Calculated properties

BaSrCa2Si2 [Pmn21], (120) face by r2SCAN → γ_surf 0.8 J m-2
CoMnO3 [R-3], (10-14) surface by r2SCAN → γ_surf 1.3 J m-2
Tl8In6Se11 [Cm], (112) surface by r2SCAN+rVV10 (remark: perhaps lowered by a distortion) → γ_surf 0.4 J m-2
CdSnSb2 [P-4m2], (110) surface by r2SCAN+rVV10 → γ_surf 0.6 J m-2
VO (vanadium(II) oxide) [P63/mmc], (10-10) face by r2SCAN → γ_surf 1.8 J m-2
TaNb4Fe4P4 [I4/m], (100) face by r2SCAN → γ_surf 2.1 J m-2
CuAl2-type iron digermanide, (101) face by PBEsol → γ_surf 1.3 J m-2
K2MgSiO4 [C2221], (111) face by r2SCAN (remark: may be polar) → γ_surf 0.8 J m-2
VRuAs [F-43m], (210) surface by r2SCAN (remark: may be polar) → γ_surf 2.0 J m-2
α-Na2PtO3, (13-3) face by r2SCAN → γ_surf 1.1 J m-2
Cd2Cr4TeS7 [R3m], (11-20) surface by r2SCAN → γ_surf 1.0 J m-2
MnPdGa4 [I4/mmm], (321) face by r2SCAN → γ_surf 1.0 J m-2